{"formula": "Sr3Ag4Au4", "sg": "Immm, no. 71", "xc": "r2SCAN meta-GGA", "lightness (L*)": 79, "a* value": 0.00, "b*": 7, "C*ab": 7}
{"formula": "Nb2Se3", "sg": "C2/m, no. 12", "xc": "r2SCAN+rVV10", "lightness (L*)": 66, "a* value": 4, "b*": 7, "C*ab": 8}
{"formula": "Sr2RhAg", "sg": "P4/mmm, no. 123", "xc": "r2SCAN meta-GGA", "lightness (L*)": 83, "a* value": -2, "b*": 3, "C*ab": 4}
{"formula": "W4Ir5Ga", "sg": "P4/mmm", "xc": "r2SCAN meta-GGA", "lightness (L*)": 80, "a* value": 1, "b*": 0.00, "C*ab": 1}
{"formula": "SrPdCuAs2", "sg": "P4/nmm", "xc": "r2SCAN meta-GGA", "lightness (L*)": 61, "a* value": 23, "b*": 4, "C*ab": 23}
{"formula": "MgGa12Al7", "sg": "R-3", "xc": "r2SCAN meta-GGA", "lightness (L*)": 95, "a* value": 0.00, "b*": 0.00, "C*ab": 0.00}
{"formula": "Sc2Mg3AgAu2", "sg": "P-4m2", "xc": "r2SCAN meta-GGA", "lightness (L*)": 74, "a* value": 1, "b*": 7, "C*ab": 7}
{"formula": "Y4ZnInAl2", "sg": "R-3m, no. 166", "xc": "r2SCAN meta-GGA", "lightness (L*)": 81, "a* value": 2, "b*": 0.00, "C*ab": 2}
{"formula": "CoPt6Cu", "sg": "Fm-3m, no. 225", "xc": "r2SCAN meta-GGA", "lightness (L*)": 87, "a* value": 1, "b*": 3, "C*ab": 3}
{"formula": "ScNi3Ge2", "sg": "P6/mmm, no. 191", "xc": "r2SCAN meta-GGA", "lightness (L*)": 74, "a* value": -1, "b*": -1, "C*ab": 2}
{"formula": "TiNiPd2", "sg": "P4/mmm, no. 123", "xc": "r2SCAN meta-GGA", "lightness (L*)": 86, "a* value": -2, "b*": 1, "C*ab": 2}
{"formula": "tetragonal SrNbO3", "xc": "r2SCAN meta-GGA", "lightness (L*)": 60, "a* value": 50, "b*": 66, "C*ab": 83}
{"formula": "Sc3MgRu2", "sg": "P4/mmm, no. 123", "xc": "r2SCAN meta-GGA", "lightness (L*)": 74, "a* value": 1, "b*": 2, "C*ab": 3}
{"formula": "TbNi4B", "sg": "P6/mmm, no. 191", "xc": "r2SCAN meta-GGA", "lightness (L*)": 83, "a* value": 0.00, "b*": 4, "C*ab": 4}
{"formula": "La2Ag2In3", "sg": "C2/m, no. 12", "xc": "r2SCAN meta-GGA", "lightness (L*)": 80, "a* value": -1, "b*": 6, "C*ab": 6}
{"formula": "LaMgInBi3", "sg": "P2_1/m, no. 11", "xc": "r2SCAN+rVV10", "lightness (L*)": 78, "a* value": -1, "b*": -2, "C*ab": 3}
{"formula": "ScPd2Sb", "sg": "I4/mmm", "xc": "r2SCAN meta-GGA", "lightness (L*)": 79, "a* value": 0.00, "b*": 5, "C*ab": 5}
{"formula": "La2Ir2Sn", "sg": "Immm", "xc": "r2SCAN meta-GGA", "lightness (L*)": 73, "a* value": 2, "b*": -2, "C*ab": 2}
{"formula": "MgCu3Au4", "sg": "Pmma, no. 51", "xc": "r2SCAN meta-GGA", "lightness (L*)": 87, "a* value": 1, "b*": 12, "C*ab": 12}
{"formula": "Y2ScRu2", "sg": "Immm, no. 71", "xc": "r2SCAN meta-GGA", "lightness (L*)": 79, "a* value": -1, "b*": -1, "C*ab": 1}
{"formula": "Hf4Pd", "sg": "I4/mmm, no. 139", "xc": "r2SCAN meta-GGA", "lightness (L*)": 80, "a* value": -3, "b*": 12, "C*ab": 13}
{"formula": "IrPt2Sn4", "sg": "R-3m, no. 166", "xc": "r2SCAN meta-GGA", "lightness (L*)": 75, "a* value": 2, "b*": -5, "C*ab": 5}
{"formula": "Hf6C5O", "sg": "C2/m", "xc": "r2SCAN meta-GGA", "lightness (L*)": 61, "a* value": 1, "b*": -4, "C*ab": 4}
{"formula": "D023-ZrGa3", "xc": "r2SCAN meta-GGA", "lightness (L*)": 83, "a* value": -2, "b*": 0.00, "C*ab": 2}
{"formula": "Pt5InAs", "sg": "P4/mmm", "xc": "r2SCAN meta-GGA", "lightness (L*)": 84, "a* value": -2, "b*": 3, "C*ab": 4}
{"formula": "CaY5Ag4", "sg": "P4/mmm, no. 123", "xc": "r2SCAN meta-GGA", "lightness (L*)": 75, "a* value": 4, "b*": 12, "C*ab": 13}
{"formula": "V6RhGe", "sg": "Pm-3, no. 200", "xc": "r2SCAN meta-GGA", "lightness (L*)": 85, "a* value": 0.00, "b*": 5, "C*ab": 5}
{"formula": "Nb2AsP", "sg": "Imm2", "xc": "r2SCAN meta-GGA", "lightness (L*)": 75, "a* value": 1, "b*": 3, "C*ab": 4}
{"formula": "YMg5Rh2", "sg": "Immm", "xc": "r2SCAN meta-GGA", "lightness (L*)": 84, "a* value": 0.00, "b*": 9, "C*ab": 9}
{"formula": "Y5CSe4", "sg": "I4/mmm, no. 139", "xc": "r2SCAN meta-GGA", "lightness (L*)": 58, "a* value": -1, "b*": 8, "C*ab": 8}
{"formula": "Sc4Pd3Cu", "sg": "P4/mmm, no. 123", "xc": "r2SCAN meta-GGA", "lightness (L*)": 70, "a* value": 8, "b*": 23, "C*ab": 24}
{"formula": "Au5Al", "sg": "Cmmm, no. 65", "xc": "r2SCAN meta-GGA", "lightness (L*)": 82, "a* value": 3, "b*": 8, "C*ab": 8}